Na2PbTcCl8 [No. 10]
functional: r2SCAN+rVV10
energy offset ΔE to the next same-spin valence band: 0.11 eV